PBEsol+SOC gives a (1 0 0) slab of Pd₂CeSi₂ (space group I4/mmm) (6.2 Å film) a density of states within about 0.2 eV of the Fermi level of 2.012 states/eV per atom, a largest spin moment on one atom of 0.756 μB and a largest orbital moment on one atom, in size of 0.857 μB.

r2SCAN+SOC gives the (101) surface of Ba5Ag (space group P4/mmm) (8.1 Å film) a density of states within about 0.2 eV of the Fermi level of 1.883 states/eV per atom.

PBEsol gives a (1 1 0) slab of Al₂MnTi (space group P4/mmm) (3.9 Å film) a density of states within about 0.2 eV of the Fermi level of 0.992 states/eV per atom, a spin polarisation near the Fermi level of -31.64 % and a largest spin moment on one atom of 2.770 μB.

r2SCAN+SOC predicts that a (1 0 0) slab of La₃B₂N₄ (space group Immm) (7.2 Å film) has a density of states within about 0.2 eV of the Fermi level of 0.328 states/eV per atom.

rev-vdW-DF2 gives a (1 1 0) slab of RuTa₅ (space group P4/mmm) (4.5 Å film) a density of states within about 0.2 eV of the Fermi level of 1.294 states/eV per atom.

HSE06 predicts that Sc5CuZn4 (space group P4/mmm) has a density of states within about 0.2 eV of the Fermi level of 0.538 states/eV per atom.

EV93 gives a (1 1 0) slab of InZnY₂ (space group P4/mmm) (5.1 Å film) (remark: doubtful) a density of states within about 0.2 eV of the Fermi level of 1.255 states/eV per atom.

r2SCAN predicts that a (1 0 0) slab of MoHfN₂ (space group Pnma) (5.4 Å film) has a density of states within about 0.2 eV of the Fermi level of 0.378 states/eV per atom.

SCAN+rVV10 gives the (110) surface of Mg3ZnIn (space group C2/m) (8.1 Å film) (remark: doubtful) a density of states within about 0.2 eV of the Fermi level of 0.323 states/eV per atom.

PBEsol predicts that a (0001) slab of Pd₆La₂P (space group R3̄m) (22.6 Å film) has a density of states within about 0.2 eV of the Fermi level of 0.534 states/eV per atom.

r2SCAN gives the (10-10) surface of Rh2NiZn3 (space group P-3m1) (10.8 Å film) a density of states within about 0.2 eV of the Fermi level of 0.651 states/eV per atom.

r2SCAN gives a (100) slab of AlGaAu₂Ca (about 8 Å thick, with Mg for the outermost Al) a density of states within about 0.2 eV of the Fermi level of 0.547 states/eV per atom.